## Fe3PtNi2 [P3m1]
SevenNet-l3i5 (machine-learned potential) results
remark: without LO-TO splitting
highest Γ-point phonon frequency: 421 cm⁻¹

## AlB2-type USi2, (10-10) in-plane biaxial strain of +2%
DFT-r2SCAN results
remark: without LO-TO splitting
highest Γ-point phonon frequency: 426 cm⁻¹

## Ti5Rh4Pt [P4/mmm]
DFT-PBEsol results
remark: without LO-TO splitting
highest Γ-point phonon frequency: 289 cm⁻¹

## Y4AuCd [P4/mmm]
DFT-r2SCAN results
remark: without LO-TO splitting
highest Γ-point phonon frequency: 141 cm⁻¹

## NaRhAs [P2_13]
SevenNet-0 (machine-learned potential) results
remark: without LO-TO splitting
highest Γ-point phonon frequency: 277 cm⁻¹

## HfZrCo4 [P-3m1]
DFT-PBEsol results
remark: without LO-TO splitting
highest Γ-point phonon frequency: 313 cm⁻¹

## CaBeNH [P3m1]
DFT-PBEsol results
remark: without LO-TO splitting
highest Γ-point phonon frequency: 1603 cm⁻¹

## SrAg2Pb2 [P4/nmm]
DFT-HSE06 results
remark: without LO-TO splitting
highest Γ-point phonon frequency: 142 cm⁻¹